Relaxed structures from a DFT study of Rh(CH2CHCH2)(CH2CHCH) adsorbed on Al/Rh-terminated RhAl(110) precovered with 3.0 I per nm²

They can include metastable forms and reference structures, such as a clean host or a free molecule. Learned potentials proposed many of the starting structures, and made any amorphous part.

A slab (Al32C6H9I3Rh33), relaxed in rev-vdW-DF2 with the first 32 atoms held:
83
Lattice="10.3569 0 0 -3.4523 9.7646 0 0 0 25" pbc="T T F"
Rh 0.863 1.221 6
Al 3.452 1.221 6
Rh 6.042 1.221 6
Al 8.631 1.221 6
Al 0 3.662 6
Rh 2.589 3.662 6
Al 5.178 3.662 6
Rh 7.768 3.662 6
Rh -0.863 6.103 6
Al 1.726 6.103 6
Rh 4.315 6.103 6
Al 6.905 6.103 6
Al -1.726 8.544 6
Rh 0.863 8.544 6
Al 3.452 8.544 6
Rh 6.042 8.544 6
Al 0 0 8.114
Rh 2.589 0 8.114
Al 5.178 0 8.114
Rh 7.768 0 8.114
Rh -0.863 2.441 8.114
Al 1.726 2.441 8.114
Rh 4.315 2.441 8.114
Al 6.905 2.441 8.114
Al -1.726 4.882 8.114
Rh 0.863 4.882 8.114
Al 3.452 4.882 8.114
Rh 6.042 4.882 8.114
Rh -2.589 7.324 8.114
Al 0 7.324 8.114
Rh 2.589 7.324 8.114
Al 5.179 7.324 8.114
Rh 0.876 1.215 10.21
Rh 6.059 1.211 10.204
Al -0.003 3.673 10.212
Rh 2.598 3.659 10.193
Al 5.18 3.658 10.226
Rh 7.769 3.663 10.19
Rh -0.901 6.117 10.193
Al 1.719 6.097 10.236
Rh 4.307 6.109 10.216
Rh 6.054 8.541 10.197
Rh 0.852 8.552 10.192
Al 3.465 1.222 10.266
Al 8.631 1.207 10.265
Al 6.876 6.097 10.253
Al 3.459 8.544 10.279
Al -1.728 8.562 10.251
Rh 0.837 4.852 12.238
Al 5.179 0.006 12.347
Al 1.787 2.426 12.346
Al 6.976 2.419 12.329
Rh -0.809 2.498 12.26
Rh 4.324 2.487 12.287
Rh 5.987 4.845 12.273
Al -0.009 7.296 12.298
Rh 2.484 7.325 12.301
Rh -2.572 7.358 12.319
Rh 4.285 9.762 12.341
Al 0.001 0.123 12.371
Al 3.412 4.889 12.408
Al 8.55 4.938 12.363
Al 5.12 7.262 12.408
Rh -0.823 9.747 12.402
Rh 6.213 8.539 14.21
C -2.298 7.72 14.398
C -1.11 8.561 14.504
C 2.364 0.213 14.602
H 7.226 0.755 14.686
I 5.612 3.39 14.662
I -0.532 3.823 14.683
H 1.427 0.722 14.848
I 2.684 6.239 14.85
H -0.173 8.049 14.791
H 3.262 0.687 15.001
H -2.191 6.778 14.96
C 4.312 9.632 15.034
H 3.684 8.777 15.286
H 9.404 1.099 15.738
C 8.96 0.098 15.762
C 6.225 8.796 16.352
H 5.699 7.886 16.664
H 7.168 9 16.861

A slab (Al32C6H9I3Rh33), relaxed in rev-vdW-DF2 with the first 32 atoms held:
83
Lattice="10.3569 0 0 -3.4523 9.7646 0 0 0 25" pbc="T T F"
Rh 0.863 1.221 6
Al 3.452 1.221 6
Rh 6.042 1.221 6
Al 8.631 1.221 6
Al 0 3.662 6
Rh 2.589 3.662 6
Al 5.178 3.662 6
Rh 7.768 3.662 6
Rh -0.863 6.103 6
Al 1.726 6.103 6
Rh 4.315 6.103 6
Al 6.905 6.103 6
Al -1.726 8.544 6
Rh 0.863 8.544 6
Al 3.452 8.544 6
Rh 6.042 8.544 6
Al 0 0 8.114
Rh 2.589 0 8.114
Al 5.178 0 8.114
Rh 7.768 0 8.114
Rh -0.863 2.441 8.114
Al 1.726 2.441 8.114
Rh 4.315 2.441 8.114
Al 6.905 2.441 8.114
Al -1.726 4.882 8.114
Rh 0.863 4.882 8.114
Al 3.452 4.882 8.114
Rh 6.042 4.882 8.114
Rh -2.589 7.324 8.114
Al 0 7.324 8.114
Rh 2.589 7.324 8.114
Al 5.179 7.324 8.114
Rh 0.873 1.214 10.218
Rh 6.056 1.206 10.193
Al 0.002 3.673 10.233
Rh 2.605 3.65 10.188
Al 5.189 3.654 10.221
Rh 7.774 3.666 10.194
Rh -0.891 6.112 10.209
Al 1.72 6.101 10.216
Rh 4.313 6.11 10.198
Rh 6.061 8.531 10.195
Rh 0.844 8.557 10.205
Al 3.467 1.219 10.266
Al 8.634 1.21 10.261
Al 6.892 6.093 10.262
Al 3.46 8.542 10.26
Al -1.725 8.56 10.259
Rh 0.919 4.871 12.244
Rh 4.398 2.434 12.288
Al 6.978 2.405 12.328
Rh -0.797 2.468 12.283
Rh 6.048 4.809 12.267
Al 3.459 4.864 12.336
Al 0.005 7.3 12.314
Rh 2.558 7.273 12.273
Rh -2.533 7.362 12.345
Rh 4.302 9.741 12.305
Al -0.016 0.085 12.379
Al 1.781 2.428 12.351
Al 8.606 4.906 12.433
Al 5.14 7.245 12.394
Rh -0.82 9.748 12.412
Al 1.746 9.747 12.361
Rh 6.176 8.474 14.231
C -2.237 7.853 14.388
C -1.155 8.832 14.527
C 2.157 0.479 14.552
H 1.16 0.905 14.713
I 4.92 3.87 14.682
I 1.583 6.227 14.683
H 7.07 0.249 14.917
I 9.092 3.344 14.858
H -0.201 8.439 14.905
H 2.978 1.063 14.973
H -2.033 6.941 14.974
C 4.247 9.182 15.245
H 3.732 8.227 15.367
C 5.403 9.479 16
H 9.168 0.758 16.102
C 6.279 8.447 16.404
H 5.893 7.438 16.591
H 7.212 8.699 16.909

A slab (Al32C6H9I3Rh33), relaxed in rev-vdW-DF2 with the first 32 atoms held:
83
Lattice="10.3569 0 0 -3.4523 9.7646 0 0 0 25" pbc="T T F"
Rh 0.863 1.221 6
Al 3.452 1.221 6
Rh 6.042 1.221 6
Al 8.631 1.221 6
Al 0 3.662 6
Rh 2.589 3.662 6
Al 5.178 3.662 6
Rh 7.768 3.662 6
Rh -0.863 6.103 6
Al 1.726 6.103 6
Rh 4.315 6.103 6
Al 6.905 6.103 6
Al -1.726 8.544 6
Rh 0.863 8.544 6
Al 3.452 8.544 6
Rh 6.042 8.544 6
Al 0 0 8.114
Rh 2.589 0 8.114
Al 5.178 0 8.114
Rh 7.768 0 8.114
Rh -0.863 2.441 8.114
Al 1.726 2.441 8.114
Rh 4.315 2.441 8.114
Al 6.905 2.441 8.114
Al -1.726 4.882 8.114
Rh 0.863 4.882 8.114
Al 3.452 4.882 8.114
Rh 6.042 4.882 8.114
Rh -2.589 7.324 8.114
Al 0 7.324 8.114
Rh 2.589 7.324 8.114
Al 5.179 7.324 8.114
Rh 0.844 1.237 10.204
Rh 6.058 1.213 10.185
Rh 7.798 3.645 10.216
Rh 2.598 3.658 10.194
Al 5.196 3.657 10.222
Rh -0.871 6.1 10.192
Al 1.723 6.113 10.224
Rh 4.301 6.109 10.191
Al 6.901 6.09 10.241
Rh 6.041 8.537 10.197
Rh 0.837 8.564 10.199
Al 3.441 1.223 10.269
Al 8.639 1.206 10.261
Al 0.02 3.676 10.253
Al 3.441 8.54 10.263
Al -1.743 8.56 10.276
Rh 5.987 4.888 12.243
Al 5.199 0.027 12.337
Rh 7.769 0.032 12.348
Rh 4.335 2.492 12.261
Al 3.454 4.894 12.348
Rh 0.865 4.958 12.26
Al -0.071 7.346 12.311
Rh 2.505 7.338 12.291
Rh 7.694 7.301 12.294
Rh 2.592 0.014 12.352
Rh -0.852 2.447 12.35
Al 6.951 2.423 12.385
Al 1.755 2.496 12.387
Al -1.706 4.864 12.417
Al 5.119 7.342 12.365
Al 6.862 9.673 12.434
Rh 0.688 1.302 14.36
C 9.266 2.468 14.393
C 8.066 0.15 14.504
H -0.256 9.127 14.647
I 5.494 3.324 14.672
I 2.046 5.87 14.68
H 7.04 0.292 14.896
I -2.202 6.37 14.855
H 4.954 8.962 14.946
C 2.751 0.313 14.96
H 3.44 1.157 15.014
C 8.876 1.287 15.043
H -0.951 3.373 14.997
C 1.709 0.237 15.922
H 8.873 1.32 16.145
H -2.203 9.037 16.156
C 1.183 1.432 16.454
H 1.792 2.344 16.468
H 0.37 1.391 17.18
